| Compound | Symmetry | Theory | Energy separation between the two highest valence bands [eV] |
|---|---|---|---|
| Y4C7 | P21/c | DFT (r2SCAN) | 0.05 |
| DyVO4 (dysprosium vanadate) | I41/a, no. 88 | DFT (r2SCAN) | 0.00 |
| vacancy-ordered double perovskite cesium hexachlorotitanate | - | r2SCAN+rVV10 | 0.00 |
| C4H9NOS2 | P-1 | r2SCAN+rVV10 | 0.05 |
| TlGeClF2 | P21/m, no. 11 | r2SCAN+rVV10 | 0.02 |
| AgCuV2O6 | C2/c, no. 15 | DFT (r2SCAN) | 0.00 |
| C14H15BrO4S | P-1 | r2SCAN+rVV10 | 0.12 |
| Ca5NbN5 | Pbcm, no. 57 | DFT (r2SCAN) | 0.00 |
| LaCuW2O8 | P-1, no. 2 | DFT (r2SCAN) | 0.44 |
| ScAsS3 | Pnma, no. 62 | r2SCAN+rVV10 | 0.00 |
| LaAuOTe | Cmme | DFT (r2SCAN) | 0.43 |
| RhPSe | Pbca, no. 61 | DFT (r2SCAN) | 0.05 |
| C12H18MoN4O4 | Cc, no. 9 | r2SCAN+rVV10 | 0.00 |
| ZnTeO4 | Pnc2, no. 30 | DFT (r2SCAN) | 0.46 |
| C8H2ClIN2S2Se2 | Pc | r2SCAN+rVV10 | 0.00 |
| Sr3GaN3 | P63/m | DFT (r2SCAN) | 0.00 |